First-principles data

Crystal & System & Method & Remark & Result \\
\hline
[Au(NO₃)(H₂O)₃]²⁺ in aqueous solution & square planar, singlet, ligand bound by 1 O; ligand, in any protonation state: nitrate & ωB97M-V/SMD//B3LYP-D4 with no outer waters & - & net atomic charge of gold from intrinsic atomic orbitals 1.59 e; IAO charge on the NO₃ ligand -0.52 e; average intrinsic atomic orbital (IAO) charge per coordinated water molecule 0.31 e; IAO charge on the most positive H 0.480 e \\
amorphous In-Ga oxide (In:Ga = 1:5) & In atom (neighbours O at 2.14, 2.16, 2.18, 2.20 and 2.25 Å; nearest metal Ga at 2.96 Å; 2.13 Å from the defect) with the most spin in its sphere at an O vacancy (charge +1; the missing O was bonded to 1 In and 2 Ga; nearest metals Ga at 2.1 Å, In at 2.1 Å, Ga at 2.6 Å, Ga at 2.9 Å and Ga at 3.4 Å) & r2SCAN & a learned potential made the glass; it may ionize in a larger cell; this form is never the stable one in HSE06 & local s spin magnetization inside the PAW sphere 0.090 electrons; p-orbital spin population in the atom's PAW sphere 0.037 electrons; d component of the site-projected spin magnetisation (PAW sphere) 0.004 electrons \\